Simulation summary

With HSE06+SOC, we obtain for negative charge carriers (e⁻) in tetragonal PbSe2 (I4/mcm) a highest power factor over relaxation time (300 K) of 3.9 ×10¹⁰ W/(m K² s), a highest power factor over relaxation time (600 K) of 12 ×10¹⁰ W/(m K² s) and a highest power factor over relaxation time (900 K) of 21 ×10¹⁰ W/(m K² s).
With r²SCAN, we obtain for Cs8Ta6O19 (I4/m) a mean on site force constant (Cs) of 35 N/m, a mean on site force constant (Ta) of 605 N/m and a mean on site force constant (O) of 220 N/m.